Simulation summary

formula  space group  system  functional  remark  result
ZrTi2Pt3Si3  P3m1  -2% biaxial strain in the (0001) plane  PET-OMat-S+D3(BJ) (machine-learned potential)  -  ΔE vs. the undeformed cell 13.52 meV atom⁻¹; mean biaxial stress (tension positive) -6.337 GPa
Zr2HfN  Immm, #71  +0.75% biaxial strain parallel to (001)  PET-OMat-S (machine-learned potential)  -  ΔE vs. the undeformed cell 1.964 meV atom⁻¹; mean biaxial stress (tension positive) 2.272 GPa
Cu4Ru2NbTa  Pmm2, #25  ε_[001] = -2%, uniaxial  PET-OMAD-S (machine-learned potential)  -  ΔE vs. the undeformed cell 2.073 meV atom⁻¹; axial stress under uniaxial loading (tensile positive) -2.456 GPa
Ti3Al  P63/mmc  +2.4% biaxial strain in the (10-10) plane, other dimensions held  SevenNet-0 (machine-learned potential)  -  ΔE vs. the undeformed cell 13.03 meV atom⁻¹; mean biaxial stress (tension positive) 4.959 GPa
AgC2N3  Pnma, #62  -1.2% biaxial strain parallel to (100)  GGA-PBEsol  -  ΔE vs. the undeformed cell 0.474 meV atom⁻¹; mean biaxial stress (tension positive) -0.180 GPa
Hg2Cd2MgTe5  I-4m2, #119  ε_[001] = +1%, uniaxial  PET-MAD-S 1.6 (machine-learned potential)  -  ΔE vs. the undeformed cell 0.200 meV atom⁻¹; axial stress under uniaxial loading (tensile positive) 0.189 GPa
MgHg5S2Te4  P3m1  -1.2% biaxial strain in the (0001) plane  GGA-PBEsol  -  ΔE vs. the undeformed cell 2.259 meV atom⁻¹; mean biaxial stress (tension positive) -0.920 GPa
ZrIr2Au  P4/mmm  +2% uniaxial strain along [001], other dimensions held  PET-OMAD-S (machine-learned potential)  -  ΔE vs. the undeformed cell 7.052 meV atom⁻¹; axial stress under uniaxial loading (tensile positive) 7.047 GPa
Ga3In3P2Sb4  Cm  -3% biaxial strain in the (001) plane  GGA-PBEsol  -  ΔE vs. the undeformed cell 18.82 meV atom⁻¹; mean biaxial stress (tension positive) -3.613 GPa
Pb5SnS3Te3  P3m1  +1.2% uniaxial strain along [0001]  PET-OMAD-S (machine-learned potential)  -  ΔE vs. the undeformed cell 0.345 meV atom⁻¹; axial stress under uniaxial loading (tensile positive) 0.331 GPa
CoMnCaBaO5  I4/mmm, #139  ε_[001] = +1%, uniaxial  GGA-PBEsol  doubtful  ΔE vs. the undeformed cell 0.562 meV atom⁻¹; axial stress under uniaxial loading (tensile positive) 1.619 GPa
GaAs5Se6Te3  P3m1, #156  +1.5% biaxial strain parallel to (0001)  MACE-MPA-0+D3(BJ) (machine-learned potential)  -  ΔE vs. the undeformed cell 2.454 meV atom⁻¹; mean biaxial stress (tension positive) 1.086 GPa
Mo6Co7  R-3m  +2.4% uniaxial strain along [0001]  SevenNet-0 (machine-learned potential)  -  ΔE vs. the undeformed cell 4.253 meV atom⁻¹; axial stress under uniaxial loading (tensile positive) 4.319 GPa
PbTa3  I-42m, #121  -4.5% biaxial strain parallel to (110)  SevenNet-l3i5 (machine-learned potential)  -  ΔE vs. the undeformed cell 20.77 meV atom⁻¹; mean biaxial stress (tension positive) -4.558 GPa
MoNb7  P4/mmm, #123  -1.5% biaxial strain parallel to (110)  PET-MAD-S 1.6 (machine-learned potential)  -  ΔE vs. the undeformed cell 3.119 meV atom⁻¹; mean biaxial stress (tension positive) -1.787 GPa
MoSe2  C2/m  +2.25% biaxial strain in the (100) plane  vdW-DF2  -  ΔE vs. the undeformed cell 10.08 meV atom⁻¹; mean biaxial stress (tension positive) 2.755 GPa
gamma-SeO2  Pmc21  +3.6% shear strain between [001] and [100]  MACE-MPA-0+D3(BJ) (machine-learned potential)  -  ΔE vs. the undeformed cell 0.485 meV atom⁻¹; shearing stress (τ) 0.317 GPa
CSi5  C222, #21  +4.5% biaxial (010) strain at constant perpendicular cell length  r²SCAN  -  ΔE vs. the undeformed cell 54.29 meV atom⁻¹; mean biaxial stress (tension positive) 10.79 GPa
ordered Zr0.5Ti0.5O2  Pmmm, #47  ε_[010] = +1.2%, uniaxial  SevenNet-l3i5 (machine-learned potential)  -  ΔE vs. the undeformed cell 1.901 meV atom⁻¹; axial stress under uniaxial loading (tensile positive) 4.163 GPa
fcc Au  -  +1.5% biaxial (111) strain at constant perpendicular cell length  LDA  doubtful  ΔE vs. the undeformed cell 8.658 meV atom⁻¹
alpha-Al2SrO4  -  -1.5% biaxial strain parallel to (100)  GGA-PBEsol  -  ΔE vs. the undeformed cell 2.564 meV atom⁻¹; mean biaxial stress (tension positive) -1.832 GPa
V2NbGe6  C222, #21  -1.5% biaxial strain parallel to (010)  SevenNet-0 (machine-learned potential)  -  ΔE vs. the undeformed cell 5.149 meV atom⁻¹; mean biaxial stress (tension positive) -3.615 GPa
ZnMg5  Amm2, #38  +3% biaxial strain parallel to (100)  PET-OMAD-S (machine-learned potential)  -  ΔE vs. the undeformed cell 8.216 meV atom⁻¹; mean biaxial stress (tension positive) 2.002 GPa
Zn2SnCdTe4  I-4, #82  +0.75% biaxial strain parallel to (001)  PET-MAD-S 1.6 (machine-learned potential)  -  ΔE vs. the undeformed cell 0.353 meV atom⁻¹; mean biaxial stress (tension positive) 0.226 GPa